Computed values

We ran DFT-PBEsol on ordered Hg₀.₅Zn₀.₅S [R3m] and found that its electron effective mass is 0.06 m_e.
We ran DFT-PBEsol on ordered In₀.₇₅Ga₀.₂₅P [Amm2] (+1.5% equibiaxial strain in (001)) and found that its electron effective mass is 0.05 m_e.
We ran DFT-PBEsol on the sodium bismuth iron oxide Na₂BiFeO₄ [P2/m] (remark: doubtful) and found that its electron effective mass is 3.12 m_e.
When thortveitite-type magnesium pyroarsenate is calculated with DFT-HSE06, the electron effective mass is 0.41 m_e.